DFT results

crystal; space group; system; method; remark; result
w-GaN:Y with Y at 8.33% of cation sites; -; (0001) film at +3% biaxial strain, one quasi-random Ga44Y4N48 cell, uniform polarization reversal through the layered hexagonal structure; HSE06 on r2SCAN+rVV10 geometries; -; calculated band gap (at the transition state) 2.7 eV
gaseous TaI3; -; name: tantalum triiodide; binary-encounter-Bethe (BEB) theory on Hartree-Fock orbitals with an ωB97M-V threshold; "not checked against measurements; Hartree-Fock's electronic state may differ from DFT's; a ground state's spin is unsure"; "peak electron-impact total ionization cross section (TICS) 19.8 Å²; electron energy E_max at peak ionization cross section 56 eV"
thermal ALD cycle RuO4 / purge / CO / purge for Ru on Ru(0001); -; doses: 10 Pa for 2 s then 100 Pa for 10 s, with 5 s purges; a mean-field microkinetic model on rev-vdW-DF2 (worse than guessing on published processes); "this model missed its lab check; the precursor may go on decomposing, so the real window may end far lower; the film may be impure"; "minimum ALD-window substrate temperature (50–400 °C scanned) 50 °C; T_max of the ALD window (temperature scan from 50 to 400 °C) 400 °C"
amorphous In-Ga-Zn-O (In:Ga:Zn = 10:1:1); -; In atom (bonded to 6 O at 2.08 to 2.37 Å), defect-free, quenched sample 1; HSE06 on r2SCAN geometries; "such values missed their lab check, which had only other elements; a learned potential made the glass"; ¹¹⁵In C_Q -204 MHz
c-Si; -; complex formed by a substitutional indium atom and interstitial iron (In_Si–Fe_i), charge +1, spin 2, about Cs symmetry, nucleus: In with 4 Si at 2.50 to 2.65 Å and 1 Fe at 2.77 Å, part of the defect, 2.77 Å from the atom with the most spin; r2SCAN on HSE06 geometries; "the isotropic part lacks core polarization; in a test radical the isotropic part was over 25% off the all-electron value"; "¹¹⁵In isotropic hyperfine constant -8.20 MHz; anisotropic ¹¹⁵In hyperfine interaction constant b (A∥ = a + 2b) 15.3 MHz"
gaseous MnO2; -; name: manganese dioxide; ωB97M-V//ωB97X-D3(BJ); "the double hybrid and the other functionals disagree; spin-contaminated"; ionization energy without geometry relaxation 10.46 eV
the gas-phase reaction Al(thd)3 → Al(thd)2 + thd; -; thd: 2,2,6,6-tetramethyl-3,5-heptanedionato; a collision-limit estimate on ωB97M-V//PBE0-D3(BJ); "not checked against measurements; the program warned about an electronic state"; "log10 of the upper-bound first-order rate constant (s⁻¹) in the high-pressure limit at 200 °C -33.3; log10 of the upper-bound first-order rate constant (s⁻¹) in the high-pressure limit at 300 °C -23.5; log10 of the upper-bound first-order rate constant (s⁻¹) in the high-pressure limit at 400 °C -16.7"
gaseous SeF3; -; name: selenium trifluoride; PBE0-D3(BJ)//ωB97X-D3(BJ); not checked against measurements; "ionization energy without geometry relaxation 11.24 eV; AIE 8.86 eV; vertical electron affinity 2.49 eV; vertical electron detachment energy of the anion 3.38 eV"
Si(OEt)4 adsorbed on bare Ir(111); -; coverage 0.98 per nm², intact; vdW-DF2; the same calculation in r2SCAN+rVV10 missed its lab check; adsorption energy E_ads (negative = exothermic) -0.95 eV
α-Al2O3; R-3c; C on O's site next to a vacancy of O, in its lowest form at each charge; DFT-HSE06; not checked against measurements; "lowest principal elastic dipole moment at charge +2 and EF = Ev (positive sign: defect expands the lattice) -0.8 eV; intermediate principal value of the elastic dipole tensor (positive = expansive) for charge state +2, Fermi level at the VBM 6.0 eV; highest elastic dipole principal value for the defect with charge +2, Fermi level at the top of the valence band (expansion positive) 15.8 eV"
pristine TiN(100); -; "MoCl5 adsorbed on a full inhibitor layer of butyltrihydroxysilane (bound by Si(nBu)(OH)3 → SiC4H11O3* + ½ H2; 5.6 per nm²), 1.78 nm² cell"; rev-vdW-DF2//r2SCAN+rVV10; "not checked against measurements; its electronic state is in doubt; the adsorbed precursor is ionized, so this holds only at about one per cell"; adsorption energy for molecular (undissociated) adsorption, negative if favorable -0.74 eV
substitutional Si at the Hf site in an amorphous HfO2 stack between TaN(001) electrodes with 4.8 extra O/nm²; -; 3.0 Å from the electrode's outer plane at interface 1, at a site bonded to 1 N + 6 O, 8.0×10¹³ per cm²; DFT-PBEsol; "one site in one model; includes a wider rearrangement of the stack; not checked against measurements"; formation energy at the electrode Fermi level, referenced to Si and hcp Hf 3.06 eV
reaction MoHCp(CO)* → MoH(CO)* + (Cp)* on Mo(110); -; -; harmonic transition-state theory on optB88-vdW//rev-vdW-DF2; "the same calculation in rev-vdW-DF2 missed its lab check on barriers; the barrier may be too low, as DFT didn't follow the whole path; a much lower path may exist"; "200 °C forward rate constant, log10(k/s⁻¹) -4.8; 300 °C forward rate constant, log10(k/s⁻¹) -1.8; 400 °C forward rate constant, log10(k/s⁻¹) 0.2; log₁₀(k_−1/s⁻¹), reverse step, per site with θ = 1 for each reacting adsorbate, T = 300 °C 1.1"
lone Ni atom on free-standing graphene with a triangular tetravacancy (central C and its three neighbours missing) singly H-terminated at its 6 rim sites; -; -; HSE06+rVV10 on r2SCAN+rVV10 geometries; the same calculation in r2SCAN+rVV10 missed its lab check; "depth of the deepest binding site below the free-atom energy (positive if bound) 1.73 eV; energy at the top of the pass-through barrier, relative to the atom far from the sheet -1.13 eV; most favourable site energy, adatom on the perfect sheet taken as zero -1.16 eV; energy at the through-sheet saddle point with respect to an adatom on the defect-free sheet -0.56 eV"
Pt(111) with 3.7 F/nm² on the terrace; -; etch step *PtF + *F → PtF2(g) (the Pt is an adatom, and takes F from the terrace), 1.07 nm² cell; RPBE//r2SCAN+rVV10; "not checked against measurements; a higher saddle may lie on the way; its electronic state is in doubt; the product is barely a minimum"; energy barrier of the back reaction from the adsorbed products 0.13 eV
hydroxylated wurtzite ZnO(0001), with 5.6 bridging OH per nm²; -; "surface O atom (bonded to H and Zn, and to Ga of the adsorbate; donating an H bond to O; 0.5 Å above the adsorbate-free surface's top heavy atom) beside the adsorbed product of the step O-H* + GaEt3 → O-GaEt2* + C2H6, coverage 0.92 per nm²"; PBEsol ΔSCF on r2SCAN+rVV10 geometries; "its lab check passed, but had no case like this; the slab has an unscreened polarization field; the slab's own field lowers the top's lines by roughly 0.2 eV against the substrate's; the product may have lower forms"; "O 1s XPS binding energy referred to the vacuum level of the surface before adsorption and calibrated to a single measured peak 534.43 eV; O 1s relative binding energy (substrate line set to zero) 0.91 eV"